First-principles data

| Crystal | Symmetry | System | Theory | Remark | Surface energy γ [J/m^2] |
|---|---|---|---|---|---|
| Ir2PdSn4(10-11) slab | #166 | 3.6 Å film | SevenNet-l3i5 (machine-learned potential) | - | 0.64 |
| AuNi2PtSc4(10-10) slab | #166 | 3.9 Å film | r2SCAN meta-GGA | - | 1.50 |
| LaAuAl | Imm2 | (100) surface, 6.9 Å film | HSE06 hybrid DFT | doubtful: it includes the strain energy of another functional's geometry | 1.23 |
| C4MoTi2Zr(11-20) slab | #160 | 6.2 Å film | r2SCAN meta-GGA | - | 3.13 |
| NbNi(1 1 0) slab | #123 | 3.8 Å film | DFT-LDA | doubtful: it includes the strain energy of another functional's geometry | 2.45 |
| LaZr8 | I4/mmm | (001) surface, 6.8 Å film | DFT (PBEsol) | - | 1.44 |
| Cu2MgS4Si(1 0 0) slab | #121 | 13.4 Å film | DFT-LDA | doubtful: it includes the strain energy of another functional's geometry | 1.15 |
| clinopyroxene CoGeO3(0 0 1) slab | - | 7.4 Å film | DFT (PBEsol) | - | 1.21 |
| AsBiCa2(1 1 0) slab | #123 | 10.0 Å film | HSE06 hybrid DFT | doubtful: it includes the strain energy of another functional's geometry | 0.54 |
| TlFeBr4 | Pnna | (001) surface, 5.1 Å film | DFT (PBEsol) | not the ground state | 0.04 |
| InLaMg2Si(1 0 0) slab | #107 | 6.6 Å film | mBEEF | doubtful: it includes the strain energy of another functional's geometry | 1.02 |
| K2NaNbSe4(1 0 0) slab | #121 | 8.0 Å film | DFT (PBEsol) | doubtful: the cells may differ in a second way, such as a distortion that only some of them made, so their differences needn't come from the stated change | 0.19 |